DFT results

According to PET-OMat-S (machine-learned potential), the (11-20) surface of PbTe in P63/mmc (6.7 Å film) has a surface formation energy of 0.37 J/m^2.
At the MEAM (force field) level, the (10-11) surface of Co4Pd in R-3m (4.4 Å film) shows a surface formation energy of 2.05 J/m^2.
At the PBEsol level, the (100) surface of Mg5Pt3 in I4/mcm (10.2 Å film) shows a surface formation energy of 1.39 J/m^2.
According to r²SCAN, the (110) Ti2Ga3 surface in P4/m (4.4 Å thick) has a surface formation energy of 2.08 J/m^2.
According to r²SCAN, the (100) surface of Cs3PtO4 in I4/mmm (10.1 Å film) has a surface formation energy of 0.46 J/m^2.
According to r²SCAN, the (100) Co3Pt3Ni2 surface in Immm (9.1 Å thick) (remark: doubtful: it includes the strain energy of another functional's geometry) has a surface formation energy of 2.18 J/m^2.
At the optB88-vdW level, the (10-10) surface of HfNiGa in P-62m (11.8 Å film) (remark: doubtful: it includes the strain energy of another functional's geometry) shows a surface formation energy of 2.30 J/m^2.
At the MACE-MPA-0 (machine-learned potential) level, the (100) facet of stishovite (SiO2) in P42/mnm (4.2 Å thick) shows a surface formation energy of 0.96 J/m^2. Experimentally, SiO2 (phase not stated) has a mean surface energy of 0.287 J/m² (surface free energy in vacuo).